Computed values

The reaction O-HfBr3* + H2O → O-HfBr2(OH)* + HBr (co-reactant's ligand exchange; following O-H* + HfBr4 → O-HfBr3* + HBr; the grafted Hf is bonded to one O and one OH of the surface) on OH-terminated α-cristobalite SiO2(101), 4.9 single SiOH/nm² (surface cell area 1.63 nm²) was studied in r²SCAN+rVV10 (remark: not checked against measurements), where its adsorption energy before reaction (negative if bound) equals -1.04 eV, its reaction energy (from the separated reactants to the separated products) equals 0.25 eV, its reaction energy (from the separated reactants to the adsorbed products, before desorption) equals -0.01 eV and its desorption energy of the gaseous product equals 0.26 eV.

The reaction Si-H* + GaMe3 → Si-GaMe2* + CH4 (ligand exchange on a hydrogen-ended surface) on Si(100)-(2×1), with one H on each dimer atom (1.18 nm² cell) was studied in rev-vdW-DF2//r²SCAN+rVV10 (remark: not checked against measurements), where its adsorption energy before reaction (negative if bound) equals -0.42 eV, its reaction energy (from the separated reactants to the separated products) equals -0.94 eV, its reaction energy (from the separated reactants to the adsorbed products, before desorption) equals -1.07 eV and its desorption energy of the gaseous product equals 0.13 eV.